Computed values

We ran HSE06 on r²SCAN+rVV10 geometries on (Mg, Hf)-codoped wurtzite AlN (25% and 25% of cation sites, respectively) with alternating doped and undoped basal planes (fully relaxed Al₂₄Mg₁₂Hf₁₂N₄₈ supercell) (remark: this method missed its lab check) and found that its theoretical energy band gap (counting any defect levels) is 2.36 eV.